A surface Y atom (bonded to 5 O, and to Cl of the adsorbate; 1.1 Å below the adsorbate-free surface's top heavy atom) beside reacted MoO2Cl2 (split into ClMoO2 (on O and Y) and Cl (on Y)) on pristine bixbyite-type Y2O3(111) (adsorption density 0.52 nm⁻²) was studied in PBEsol ΔSCF on r2SCAN+rVV10 geometries (remark: its lab check passed, but had no case like this; other products may be lower; less sure for a transition metal in a compound), where its Y 3d5/2 chemical shift referenced to the substrate's own Y 3d5/2 line equals 0.70 eV.